Simulation summary

crystal & functional & HV (empirical estimate) [GPa] & longitudinal acoustic velocity (polycrystalline average) [km/s] & transverse elastic wave velocity in the polycrystal [km/s] & Debye temperature from elastic constants [K] & lab value \\
\hline
zinc blende gallium arsenide & PET-OMat-S+D3(BJ) (machine-learned potential) & 5.926 & 4.765 & 2.740 & 318.7 & microindentation hardness 721 kgf/mm², or 7.07 GPa, longitudinal speed of sound 5.24 km/s, transverse speed of sound 3.35 km/s (300 K), Debye temperature 344 K (0 K) \\